1. Al6Cu2Pt in P-3m1, substitutional silicon on the aluminum site (next to 1 Cu and 3 Pt), x_Si = 4.17%: GGA-PBEsol DOS within ~0.4 eV of EF 0.303 states/eV per atom
2. copper gallium disulfide (CuGaS2) in R-3m, substitutional germanium on the gallium site, 1-in-7 replacement: r²SCAN DOS within ~0.4 eV of EF 0.334 states/eV per atom
3. yttrium hexaboride (YB6) in Pm-3m: PBEsol+U DOS within ~0.4 eV of EF 0.120 states/eV per atom
4. SnGeSi in P3m1: LDA DOS within ~0.4 eV of EF 0.079 states/eV per atom
5. InTl in R-3m, substitutional cadmium on the thallium site, x_Cd = 6.25%: r²SCAN DOS within ~0.4 eV of EF 0.573 states/eV per atom
6. Ir2Sr3O7 in Ccce, neutral vacancy on the strontium sublattice (8-fold site), 48-atom supercell: GGA-PBE (remark: doubtful) DOS within ~0.4 eV of EF 0.583 states/eV per atom
7. TiZrN in Pmn21, neutral vacancy on the titanium sublattice, 24-atom supercell: r²SCAN DOS within ~0.4 eV of EF 0.573 states/eV per atom
8. BiPd in P63/mmc, substitutional cadmium on the bismuth site, 1-in-16 replacement: GGA-PBE DOS within ~0.4 eV of EF 0.503 states/eV per atom
9. Sn2TaS5Se, neutral tin-on-sulfur antisite (site 3 of 3) in a sheet, 36-atom supercell: GGA-PBEsol DOS within ~0.4 eV of EF 0.239 states/eV per atom
10. Ni2CeGe2 in I4/mmm: GGA-PBEsol DOS within ~0.4 eV of EF 1.929 states/eV per atom
11. MoW5 in Cmmm: GGA-PBEsol DOS within ~0.4 eV of EF 0.496 states/eV per atom
12. D023 zirconium trialuminide in I4/mmm, substitutional mercury on the aluminum site (site 3 of 3), x_Hg = 8.33%: WC DOS within ~0.4 eV of EF 0.304 states/eV per atom
13. WZrS2Se2 in P3m1: PBE+D3(BJ) DOS within ~0.4 eV of EF 0.243 states/eV per atom
14. ordered Sn0.5Ge0.5Se2 in P-3m1, substitutional gallium on the germanium site, 1-in-4 replacement: LDA (remark: doubtful) DOS within ~0.4 eV of EF 0.321 states/eV per atom
15. AlNi in C2/m: r²SCAN DOS within ~0.4 eV of EF 0.409 states/eV per atom
16. Nb2CAs MAX phase in P63/mmc: PW91+SOC DOS within ~0.4 eV of EF 0.353 states/eV per atom